Computed values

According to transition-state theory on PBEsol with r2SCAN+rVV10's prefactor, a single Au adatom at a B step (with a triangular microfacet) of Mg(0001) (remark: the same calculation in r2SCAN+rVV10 missed its lab check on barriers; the adatom is metastable, as it's lower once it enters or rearranges the surface) has a Γ_hop per path for step descent at 25 °C of 570000 s⁻¹, a Γ_hop per path for step descent at 100 °C of 1.1e+07 s⁻¹, a Γ_hop per path for step descent at 250 °C of 3.4e+08 s⁻¹ and a Γ_hop per path for step descent at 400 °C of 2.2e+09 s⁻¹.
According to harmonic transition-state theory on rev-vdW-DF2, N₂H₄* → NH₂NH* + H* on Ir(111) precovered with 2.9 CH₂CHCH₂/nm² (1.03 nm² of surface per periodic cell) (remark: this method missed its lab check on clean surfaces' barriers) has a 200 °C forward rate constant, log10(k/s⁻¹) of 6.9, a 300 °C forward rate constant, log10(k/s⁻¹) of 7.8 and a 400 °C forward rate constant, log10(k/s⁻¹) of 8.4.